[TASK] near-interface N_O plus F in an a-SiO₂/a-InGaZnO₄ stack, within non-crystalline InGaZnO₄, 3.0 Å from interface no. 1 (remark: one site in one model; shallow levels aren't counted; includes a wider rearrangement of the stack; its depth differs with its charge): stable charge state q at E_F = E_V (amorphous InGaZnO₄) = 4 e, stable charge q with the Fermi energy at the amorphous InGaZnO₄ conduction-band edge = -2 e
[HSE06] substitutional Zn on an Al site near the amorphous Al₂O₃/amorphous InGaZnO₄ interface, 0.9 Å from interface 1 in a-Al₂O₃, coordinated by 4 O (remark: one site in one model; shallow levels aren't counted; includes a wider rearrangement of the stack): stable charge state q at E_F = E_V (amorphous InGaZnO₄) = 1 e, stable charge q with the Fermi energy at the amorphous InGaZnO₄ conduction-band edge = -1 e